Computed values

3R-molybdenum(IV) sulfide (R3m, no. 160), +1% biaxial strain in the (0001) plane by HSE06@PBE => calculated E_gap 1.21 eV
lead sulphide (P63/mmc, no. 194), started as wurtzite by r2SCAN+rVV10 => calculated E_gap 1.66 eV [experiment: PbS (NaCl type, Fm-3m): band gap = 0.42 eV (300 K, direct)]